Calculated properties

| Crystal | Space group | Case | Functional | Remark | Result |
|---|---|---|---|---|---|
| intermetallic WPt2 | #71 | - | r²SCAN | - | volume 15.2 Å³ per atom |
| intermetallic Zr3CoAl3Sn2 | #189 | (10-10) slab, 6.0 Å thin film | HSE06 | - | calculated band gap 0.00 eV |
| Pb4 S4 Se1 Sn1 | #5 | In incorporated on the Sn sublattice (In_Sn), 1 of 5 replaced | HSE06 | doubtful: the cells may differ in a second way, such as a distortion that only some of them made, so their differences needn't come from the stated change | substitution energy E_sub 0.02 eV |
| intermetallic Mg3YZn3 | #176 | (0001) slab, 4.5 Å thin film | LDA | doubtful: it includes the strain energy of another functional's geometry | specific surface energy 0.95 J/m2 |
| B1 Ge1 Na1 O4 | #82 | (100) slab, 7.2 Å thin film | SevenNet-0 (machine-learned potential) | - | specific surface energy 0.82 J/m2 |
| Na2TcI6 (sodium technetium iodide) | #148 | 2D sheet, 3 layers thick | HSE06 | - | mean density of states in a window of roughly ±0.2 eV centred on E_F 0.781 states/eV per atom |
| ordered Hf0.5Zr0.5S1.25Se0.75 | #156 | - | r2SCAN+D3(BJ) | - | lattice constant a 3.693 Å; unit cell dimension c 23.96 Å |
| Al1 Ga1 N1 Sb1 | #9 | - | HSE06 | - | calculated widest gap in the density of states around E_F 1.150 eV; calculated HOMO-LUMO gap 1.150 eV |
| ordered Hf0.5Zr0.5Ga | #109 | - | PBEsol | - | incompressibility 129 GPa |
| SrY4Se5 (strontium yttrium selenide) | #12 | (110) slab, 7.7 Å thin film | rVV10 | doubtful: it includes the strain energy of another functional's geometry | specific surface energy 1.03 J/m2 |
| Ca3ZnMnO6 | R-3c | Co substituting for Zn, 1 in 4 | PBEsol | not the ground state | net magnetic moment of the simulation cell (spin only) 15 Bohr magnetons; maximum site-projected spin moment 2.579 Bohr magnetons |
| intermetallic TiNbVIr | #216 | (110) slab, 10.9 Å thin film | PBEsol | - | vacuum work function 4.50 eV |
| intermetallic Ti3TaMn2 | #123 | - | PBEsol | without LO-TO splitting | highest phonon wavenumber at q = 0 (without LO–TO splitting) 326 cm-1 |
| F6 K1 P1 | #148 | (11-20) slab, 14.6 Å thin film | r²SCAN | - | electron affinity 1.16 eV |
| Cd6S5Se | C2 | neutral S vacancy (site 1 of 3), 36-atom cell, from the pure elements | SG4 | doubtful: it includes the strain energy of another functional's geometry | formation enthalpy 2.70 eV |
| HgZn2SeTe2 | Cm | I substituting for Te (site 3 of 4), 12.5% I | r²SCAN | - | lattice constant a 22.56 Å; b-axis lattice constant 4.339 Å; unit cell dimension c 7.642 Å; mean dopant-site bond length (CN = 4) 2.995 Å; change in average atomic volume 2.461 % |